[r2SCAN on HSE06 geometries] GaN, Ca–Mn complex (Ca_Ga–Mn_Ga), charge +1, spin 1, about Cs symmetry, nucleus: Ga with 4 N at 1.92 to 2.03 Å, 3.2 Å from the atom with the most spin, mean of 2 alike: C_Q(⁶⁹Ga) = 24.7 MHz, atomic spin population (Voronoi partitioning) = 0.009 electrons
[rev-vdW-DF2] Si-terminated NbSi2(10-12) with subsurface interstitial N, N areal density 1.0 nm⁻², energetically preferred site in the top 2.15 Å of the solid: largest atomic displacement in the host lattice = 0.72 Å, elastic strain energy stored in the host lattice = 0.98 eV
[B2GP-PLYP-D3(BJ)//ωB97X-D3(BJ)] gas-phase dissociative electron attachment e⁻ + Sn(hmds)(OH) → Sn(OH) + hmds⁻, hmds: bis(trimethylsilyl)amido (remark: not checked against measurements): 0 K thermochemical threshold energy = 1.09 eV
[rev-vdW-DF2] adsorbate-free W(110), band of the antisymmetric C-H stretch of CH3 bonded to Si (2 modes per cell) at the reacting site after the step SiMe3(NMe2) → SiMe3* + NMe2*, cell area 1.1 nm² (remark: not checked against measurements; the product may have lower forms): infrared band strength per cell for out-of-plane polarisation = 3.4 km/mol
[r2SCAN on HSE06 geometries] bixbyite In2O3 in Ia-3, Ga on In's site next to Ga on In's site, charge +1, spin 1/2, on the In site with 6 O at a mean 2.18 Å and the In site with 6 O at a mean 2.19 Å, about C1 symmetry, nucleus: In with 6 O at 2.09 to 2.32 Å, 4.85 Å from the atom with the most spin (remark: the isotropic part lacks core polarization): isotropic hyperfine coupling constant a_iso for ¹¹⁵In = -40.1 MHz, b(¹¹⁵In) (A∥ = a + 2b) = 1.40 MHz
[rev-vdW-DF2] bare tetragonal SrTiO3(001), TiO2-ended, ordered monolayer of the phosphonic acid C12H27O3P (R-PO(OH)2 → RPO3H* + H*, R = dodecyl, H* on a surface anion), areal density 3.3 nm⁻², 1-molecule supercell: N_gauche in the tails = 0 per cell, mean number of adsorbate–substrate bonds = 2 per molecule, average O–Ti bond length (molecule–surface) = 2.00 Å
[r2SCAN+rVV10] Ge(110), with one H on each top Ge atom, etch step Cl2(g) → Cl (on a further Ge) + Cl (on the site's own Ge and its neighbour Ge), with the surface's Ge-Ge and Ge-Ge (the named bond) parted (the first reaction of Cl2 near the Ge-Ge chain bond of (*Ge)(*GeH)2GeCl), 1.36 nm² cell (remark: this method missed its lab check on barriers; another bond may react more easily): reaction barrier measured from the adsorbed initial state = 0.61 eV, E_TS (relative to separated reactants) = 0.33 eV, backward activation energy E_a,b = 1.07 eV, overall reaction barrier, taken as the greatest climb from any state to one after it = 0.61 eV
[r2SCAN+rVV10] a shorted capacitor of polar (Pca21) ZrO2 (001) between W(110) electrodes, 8 cation planes thick, bcc W strained to fit the film, abrupt single-domain model, polarization counted from cubic fluorite, with 1/2 O added and 1/2 H added for each outermost cation at its top interface, polarized away from the top interface (remark: not checked against measurements): top-interface CBO shift from the stoichiometric-interface value = -0.15 eV
[r2SCAN + harmonic transition-state theory] a Si dangling bond (backed by two Si and one O) near the interface of HfSiO4 on Si(001), 0.7 Å into the Si from interface 1, the upper (001) face of Si against HfSiO4, total charge 0, reaction: Si-H + HCl → Si-Cl + H2 (remark: one path at one site in one model; the products have a lower arrangement; only H's modes are counted; no tunnelling; not checked against measurements): H/D KIE for the reverse step at 125 °C = 2.0, H/D KIE for the reverse step at 400 °C = 1.9
[DFT-HSE06] 3C-SiC, substitutional Mn impurity at the Si site (Mn_Si), 3C polytype, charge -1, spin 2, about Cs symmetry, nucleus: Si with 4 C at 1.82 to 1.89 Å, 3.11 Å from the atom with the most spin, mean of 2 alike (remark: the isotropic part lacks core polarization): ²⁹Si a_iso = -6.20 MHz, b(²⁹Si) (A∥ = a + 2b) = -0.47 MHz
[RPBE on r2SCAN geometries] Mo3Si in Pm-3n, interstitial Cd (remark: not checked against measurements; it pushes an atom of Si off its site): dissolution energy of Cd, referenced to bulk Cd = 7.88 eV
[binary-encounter-Bethe (BEB) theory on G0W0 levels//ωB97X-D3(BJ)] gaseous ZnMe2(PH3), name: dimethyl(phosphine)zinc (remark: not checked against measurements): Maxwellian-averaged ionization rate coefficient at an electron temperature of 2 eV = 4.4e-16 m³/s, Maxwellian-averaged ionization rate coefficient at an electron temperature of 3 eV = 3.4e-15 m³/s, Maxwellian-averaged ionization rate coefficient at an electron temperature of 5 eV = 2.1e-14 m³/s, Maxwellian-averaged ionization rate coefficient at an electron temperature of 10 eV = 1.1e-13 m³/s
[transition-state theory on RPBE] a single Ta adatom on Ti(0001) under 3% of biaxial tension (remark: not checked against measurements; functionals disagree on its spin; the prefactor is assumed, and may be tenfold off; only a scale, as the barrier is under 3 kT): Γ_hop per path in the easiest direction at 25 °C = 3.9e+11 s⁻¹, Γ_hop per path in the easiest direction at 100 °C = 8.5e+11 s⁻¹, Γ_hop per path in the easiest direction at 250 °C = 2.3e+12 s⁻¹, Γ_hop per path in the easiest direction at 400 °C = 4.1e+12 s⁻¹
[PBEsol ΔSCF on r2SCAN+rVV10 geometries] silicon (111) surface with one OH bonded to every outermost atom, Cl atom (in Cl2MoO2; bonded to Mo; one of 2 alike) of reacted MoO2Cl2 (split into Cl2MoO (on O) and O (on Si)), surface coverage 0.87 nm⁻² (remark: not checked against measurements; an idealized termination; other products may be lower): chemical shift ΔE_b of the chlorine 2p3/2 binding energy relative to chlorine bonded to molybdenum in MoO2Cl2 vapour = -4.20 eV
[DFT-HSE06] cubic BAs in F-43m, As–As complex (As_B–As_B), lowest formation energy configuration for each q (remark: it may have changed its form; not checked against measurements): defect level (+1/0) above E_v with -2% biaxial strain in the (001) plane, in the energetically preferred orientation = 0.828 eV, defect level (+1/0) above E_v with +2% biaxial strain in the (001) plane, in the energetically preferred orientation = 0.755 eV
[LAK on r2SCAN geometries] non-crystalline In-Ga oxide of metal composition In:Ga = 1:5, O atom (bonded to 3 Ga; 2.94 Å from the defect) at an O vacancy (charge 0; the missing O was bonded to 1 In and 2 Ga; nearest metals Ga at 1.6 Å, Ga at 2.1 Å, In at 2.2 Å, Ga at 3.0 Å and Ga at 3.3 Å) (remark: such values missed their lab check; a learned potential made the glass): ¹⁷O C_Q = 4.92 MHz